| compound | symmetry | case | method | result |
|---|---|---|---|---|
| ordered W$_{0.75}$Mo$_{0.25}$Ta$_{2}$ | Immm, No. 71 | at p = 4 GPa | r²SCAN | largest W–ligand distance in the first coordination shell 2.824 Å; (V − V$_{0}$)/V$_{0}$ -1.630 % |
| TaW3Mo4 | Pmmm | - | r²SCAN | largest W–ligand distance in the first coordination shell 2.757 Å |
| WF3 | C2/m | +2.4% biaxial strain in the (001) plane | r2SCAN+rVV10 | largest W–ligand distance in the first coordination shell 2.067 Å; out-of-plane strain ε$_{⊥}$ for the (001) orientation -1.382 % |